compound, space group, system, theory, remark, result
Al4PAs3, "R3m, No. 160", (0001)-plane biaxial strain: +1.5%, GFN1-xTB (tight binding), -, "energy relative to the unstrained cell 4.058 meV/atom; mean in-plane stress, positive in tension 1.947 GPa"
Ti2CaBaO6, "Fm-3m, No. 225", (111)-plane biaxial strain: +1.5%, PBEsol, -, "energy relative to the unstrained cell 6.080 meV/atom; mean in-plane stress, positive in tension 5.411 GPa"
chalcopyrite GaCuSe2, -, (001)-plane biaxial strain: +0.5%, PBE, -, "energy relative to the unstrained cell 0.266 meV/atom; mean in-plane stress, positive in tension 0.379 GPa"
antifluorite Li2S, Fm-3m, +1% biaxial strain in the (001) plane, AM05, -, "energy relative to the unstrained cell 0.879 meV/atom; mean in-plane stress, positive in tension 0.908 GPa"
3C-SiC, "F-43m, No. 216", +3.6% uniaxial deformation along [110], PBEsol+D3(BJ), -, "energy relative to the unstrained cell 17.81 meV/atom; uniaxial stress, positive in tension 15.02 GPa"
PtTiS2Se2, "P-3m1, No. 164", (0001)-plane biaxial strain: +1%, rev-vdW-DF2, -, "energy relative to the unstrained cell 1.760 meV/atom; mean in-plane stress, positive in tension 1.423 GPa"
NbTaCN, "P3m1, No. 156", (0001)-plane biaxial strain: +0.5%, PET-OMat-S (machine-learned potential), -, "energy relative to the unstrained cell 1.032 meV/atom; mean in-plane stress, positive in tension 2.944 GPa"
Ti2SrCaO6, "Pmm2, No. 25", "-1.5% equibiaxial strain in (001), other strain components zero", r2SCAN, -, "energy relative to the unstrained cell 7.583 meV/atom; mean in-plane stress, positive in tension -7.136 GPa"
GaHg, P213, +2% uniaxial strain along [001], PBE, doubtful, energy relative to the unstrained cell -1.141 meV/atom
Ge5SiN8, "Pm, No. 6", -1% uniaxial deformation along [001], MACE-MPA-0 (machine-learned potential), -, "energy relative to the unstrained cell 0.598 meV/atom; uniaxial stress, positive in tension -1.601 GPa"
TiHfN, "Cmmm, No. 65", (010)-plane biaxial strain: -2%, PET-OMat-S (machine-learned potential), -, "energy relative to the unstrained cell 14.13 meV/atom; mean in-plane stress, positive in tension -8.339 GPa"
Ni2CuO4, "Fd-3m, No. 227", (001)-plane biaxial strain: -0.8%, MACE-MPA-0 (machine-learned potential), -, "energy relative to the unstrained cell 0.469 meV/atom; mean in-plane stress, positive in tension -0.919 GPa"
ZrGeO4, I41/a, +1.2% biaxial strain in the (110) plane, rigid-ion Morse (force field), -, "energy relative to the unstrained cell 3.754 meV/atom; mean in-plane stress, positive in tension 4.689 GPa"
AlGaIn4Sb6, "Cm, No. 8", +1% uniaxial deformation along [100], PET-OMat-S+D3(BJ) (machine-learned potential), -, "energy relative to the unstrained cell 0.366 meV/atom; uniaxial stress, positive in tension 0.362 GPa"
Sn2Cs2Br3I3, "Pmmm, No. 47", (001)-plane biaxial strain: -1.5%, MACE-MPA-0+D3(BJ) (machine-learned potential), -, "energy relative to the unstrained cell 3.324 meV/atom; mean in-plane stress, positive in tension -0.848 GPa"
Ti2TaNbRu4, P4/mmm, +1% biaxial strain in the (001) plane, PBEsol, -, "energy relative to the unstrained cell 3.037 meV/atom; mean in-plane stress, positive in tension 2.981 GPa"
Ti2PbSrO6, "I-42m, No. 121", "uniaxial [001] strain of +3%, laterally clamped", PBE, -, "energy relative to the unstrained cell 9.071 meV/atom; uniaxial stress, positive in tension 7.470 GPa"
ZnHgTe2, "R3m, No. 160", (11-20)-plane biaxial strain: -1%, PBEsol, -, "energy relative to the unstrained cell 1.577 meV/atom; mean in-plane stress, positive in tension -0.784 GPa"
CdMgSSe, "P3m1, No. 156", (10-10)-plane biaxial strain: -2.4%, AM05, -, "energy relative to the unstrained cell 6.483 meV/atom; mean in-plane stress, positive in tension -1.626 GPa"
AlB2-type YB2, "P6/mmm, No. 191", (0001)-plane biaxial strain: -1%, PET-MAD-S 1.6 (machine-learned potential), -, "energy relative to the unstrained cell 2.630 meV/atom; mean in-plane stress, positive in tension -3.475 GPa"
Fe2O3, "R-3c, No. 167", -1% uniaxial deformation along [11-20], rigid-ion Morse (force field), -, "energy relative to the unstrained cell 0.849 meV/atom; uniaxial stress, positive in tension -2.848 GPa"
SnZr2SrBa2O9, "P3m1, No. 156", (0001)-plane biaxial strain: +2%, rigid-ion Morse (force field), -, "energy relative to the unstrained cell 10.55 meV/atom; mean in-plane stress, positive in tension 5.734 GPa"
MnVSr3O8, "R3m, No. 160", (0001)-plane biaxial strain: +3%, PET-OMat-S (machine-learned potential), -, "energy relative to the unstrained cell 9.047 meV/atom; mean in-plane stress, positive in tension 3.198 GPa"
LaRbS2, "R-3m, No. 166", (0001)-plane biaxial strain: +1%, PBE, -, "energy relative to the unstrained cell 1.501 meV/atom; mean in-plane stress, positive in tension 0.813 GPa"